First-principles data

PBEsol run on Ir₂CoNiAl₄ (P4/mmm), Au_Ni defect, 1 of 4 replaced finished: DOS near EF (about ±0.4 eV) = 0.415 states/eV per atom, spin polarisation near the Fermi level = 5.27 %, total magnetic moment per cell = 1.798 μB, maximum site-projected spin moment = 0.467 μB
MACE-MPA-0 (machine-learned potential) run on Co₂Ni₅Pt₃Cu₆ (P1) finished: bulk modulus B = 175 GPa
r²SCAN+SOC run on CaZrP2 (R3m), (11-20) surface, 3.8 Å film (remark: doubtful: it includes the strain energy of another functional's geometry) finished: surface energy γ = 0.94 J/m^2
r2SCAN run on Hf₂TaNbGe₂ (Immm), Zr_Hf defect, 1 of 10 replaced finished: a = 3.828 Å, b-axis lattice constant = 3.877 Å, unit-cell edge length c = 14.77 Å, average nearest-neighbor distance at the 5-coordinate dopant site = 2.795 Å, ΔV_atom/V_atom = 0.222 %
r²SCAN+D3(BJ)-ATM run on VPt (P4/mmm), (101) surface, 19.8 Å film finished: surface energy γ = 2.67 J/m^2
r2SCAN run on YSc₂Hf₃CN₅ (Cm) finished: calculated VBM–CBM gap = 0.00 eV
r2SCAN run on CoNi5Zn6 (Cmmm), (010) surface, 5.8 Å film finished: workfunction = 4.68 eV
PET-OMat-S (machine-learned potential) run on WNi3Ru (Cm) finished: shear sound speed (polycrystalline) = 2.793 km s⁻¹, Debye characteristic temperature from elastic data = 402.2 K
r2SCAN run on (110) LaScPd₂ surface (P4/mmm), film 4.8 angstroms in thickness finished: nearest-neighbor distance averaged over all atoms = 2.700 Å, film thickness t from the outermost nuclear positions = 2.848 Å, shortest interatomic distance = 2.588 Å
r2SCAN run on (100) Rb₂PtAs₂ surface (Cmcm), film 9.9 angstroms in thickness finished: surface energy γ = 0.35 J/m^2
HSE06 run on (001) InAl₈ surface (I4/mmm), film 6.0 angstroms in thickness (remark: doubtful) finished: DOS near EF (about ±0.2 eV) = 0.422 states/eV per atom
MS0 run on CaRh2GeP (I4mm), (100) surface, 6.0 Å film (remark: doubtful: it includes the strain energy of another functional's geometry) finished: surface energy γ = 1.43 J/m^2
r2SCAN run on Nb10Mo (C2/m), (001) surface, 6.2 Å film finished: surface energy γ = 2.58 J/m^2
r²SCAN+rVV10 run on CsLiI₂ (P4/nmm) finished: direction-averaged hole mass mh (harmonic mean) = 0.671 m0
r2SCAN run on Mn₂FeTaO₆ (R3) finished: a = 5.223 Å, unit-cell edge length c = 14.01 Å
r2SCAN run on Ti₃CN₂ (Cmcm) finished: formation energy per atom = -1.68 eV atom⁻¹
r2SCAN run on MgRh3In2 (P-3m1), Pb substituting for In, 1 in 12 finished: a = 4.490 Å, unit-cell edge length c = 5.486 Å, average nearest-neighbor distance at the 8-coordinate dopant site = 2.747 Å, ΔV_atom/V_atom = 0.576 %
r2SCAN run on Zn₄S₃Se (Cm) finished: optical absorption threshold at 10 per micron = 3.846 eV, power reflection coefficient at 589 nm = 19.39 %, refractive index at 589 nm = 2.573, imaginary refractive index (589 nm) = 0.004, refractive index at 193 nm = 2.988, imaginary refractive index (193 nm) = 2.457
r2SCAN run on Ti₃VMo₄Pd₄ (I4mm) finished: DOS near EF (about ±0.4 eV) = 0.620 states/eV per atom, energy of mixing ΔE_mix (reference states: VMoPd and TiMoPd, both in space group P4/nmm) = -3.083 meV/atom
HSE06 run on α-Sr2VO4 (I4/mmm), Na substituting for Sr, 1 in 10 finished: DOS near EF (about ±0.4 eV) = 0.092 states/eV per atom, spin polarisation near the Fermi level = 100 %, total magnetic moment per cell = 4 μB, maximum site-projected spin moment = 0.755 μB
r2SCAN run on La5Zn2Sn (I4/mcm), neutral La interstitial, 32-atom cell finished: DOS near EF (about ±0.4 eV) = 0.934 states/eV per atom
r²SCAN+SOC run on MoCu₃Te₄ (P4̄3m), Se_Te defect, 1 of 16 replaced (remark: doubtful: it includes the strain energy of another functional's geometry) finished: ΔE_sub = -0.42 eV
r2SCAN run on full-Heusler Co₂FeAl, Li_Fe defect, 1 of 8 replaced finished: ΔE_sub = 2.03 eV
HISS run on SnS (P212121), (001) surface, 13.9 Å film (remark: doubtful: the cells may differ in a second way, such as a distortion that only some of them made, so their differences needn't come from the stated change) finished: ionisation energy = 5.16 eV [experimental value: SnS (Pnma): ionisation energy 4.71 eV (single crystal, 300 K, XPS)]